a free-standing (100) film of 8 cation layers cut from tetragonal (P42/nmc) HfO2, indexed on a 3.6 × 3.6 × 5.2 Å cell, in-plane lattice relaxed, with areas as cut, bare by r2SCAN on r2SCAN+rVV10 geometries (remark: not checked against measurements; the film left that phase as it relaxed, and what it became depends on the search) → slab energy in excess of the bulk crystal divided by the total area of both surfaces 0.857 J/m2, energy with respect to the bulk monoclinic (P21/c) phase 393.4 meV per cation, absolute vacuum-level difference between the two surfaces 0.00 eV
free-standing (010) slab of monoclinic (P21/c) Hf$_{0.5}$Zr$_{0.5}$O$_2$ with 4 cation layers, Hf and Zr in alternate planes, bare by LDA on r2SCAN+rVV10 geometries (remark: not checked against measurements; the film left that phase as it relaxed, and what it became depends on the search) → slab energy in excess of the bulk crystal divided by the total area of both surfaces 1.473 J/m2, energy with respect to the bulk monoclinic (P21/c) phase 610.4 meV per cation, absolute vacuum-level difference between the two surfaces 0.00 eV
free-standing (111) slab of polar orthorhombic (Pca21) ZrO$_2$ with 3 cation layers, polar axis c, with 4 H2O taken up on each face per 46 Å² cell by PBEsol on r2SCAN+rVV10 geometries (remark: not checked against measurements; includes the effect of the field from its faces' net charge) → surface excess energy per unit area relative to the parent crystal and gaseous H$_2$O at 0 K, averaged over both sides -0.347 J/m2, energy with respect to the bulk monoclinic (P21/c) phase and isolated H$_2$O at 0 K -112.8 meV per cation